DFT results

| crystal | space group | case | theory | volume [Å³ per atom] |
|---|---|---|---|---|
| ordered Ta0.5Nb0.5C | R-3m | -1.5% isotropic strain within the (0001) plane | PET-MAD-S 1.6 (machine-learned potential) | 11 |